Calculated properties

Q: What does DFT (r2SCAN) give for the W_Ru + C_i defect complex in Ru (space group P6_3/mmc) (96-site supercell, pair separation 2.07 Å, 4 common host neighbors, C coordinated by 5 Ru) (remark: not checked against measurements)?
A: The pair binding energy (positive when binding is favorable) is 0.144 eV.